Computed values

| compound | symmetry | case | theory | remark | result |
|---|---|---|---|---|---|
| Ca1 O6 Pb1 Sn2 | P4/mmm, #123 | - | HSE06 | - | volume 13.2 Å³ per atom |
| Al5 Sb3 Se3 | Pmm2, #25 | - | RS-DDH | - | calculated smallest direct gap 1.476 eV |
| Mo5 W2 | I4/mmm, #139 | - | SevenNet-l3i5 (machine-learned potential) | - | volume 16.0 Å³ per atom |
| Pt1 Rh4 | I4/m, #87 | - | PBEsol | - | formation energy -0.02 eV per atom |
| Au2 Bi1 K4 P1 | Amm2, #38 | [100] axis strained uniaxially by +1% | PBEsol | doubtful | hole mass (harmonic mean over directions) 1.126 m_e |
| Ba1 Ir1 K2 O5 | Immm, #71 | +1% biaxial strain parallel to (001), zero out-of-plane strain | PBEsol | - | density of states within about 0.2 eV of the Fermi level 0.752 states/eV per atom; energy relative to the unstrained cell 2.011 meV/atom; mean in-plane stress, positive in tension 2.298 GPa |
| Al3 La1 Pd2 Rh1 Y2 | Amm2, #38 | - | r2SCAN | - | volume 20.4 Å³ per atom |
| Ga1 Mn1 Pt2 | Fm-3m, #225 | - | SevenNet-0 (machine-learned potential) | - | volume 15.1 Å³ per atom |